First-principles data

monoclinic ordered Sn0.5Ge0.3Si0.2 in No. 8 was studied in TASK, where its computed smallest direct gap equals 0.431 eV. kotulskite (PdTe) (-2.25% uniaxial strain along [0001]) was studied in HSE06, where its wavenumber of the lowest-lying optical phonon at the Brillouin zone centre (negative if imaginary) equals 70.64 cm^-1. Within r2SCAN+D3(BJ), Sn2GeS2Se4 in P3m1 (remark: doubtful: the gap is so narrow that the bands may be inverted) is found to have a CBM effective mass of 0.43 m_0. Within r2SCAN, orthorhombic WMoIrCo in No. 47 (remark: without LO-TO splitting) is found to have a highest-frequency Γ mode without LO–TO splitting of 227 cm^-1.